crystal & space group & case & functional & result \\
\hline
Cd7S8Zn & Amm2 & point defect Ga_Cd (site 2 of 5), 1 in 14 & r2SCAN & lattice parameter a 4.106 Å; lattice constant b 8.227 Å; c-axis lattice parameter 23.19 Å; ⟨d_NN⟩ (dopant site, 4-fold coordination) 2.355 Å; relative change in mean atomic volume -0.381 % \\
Pb8S3Se3Te2 & Pm & point defect Sn_Pb (site 1 of 8), 1 in 16 & r2SCAN & lattice parameter a 7.550 Å; lattice constant b 4.381 Å; c-axis lattice parameter 14.61 Å; ⟨d_NN⟩ (dopant site, 6-fold coordination) 3.050 Å; relative change in mean atomic volume 0.603 % \\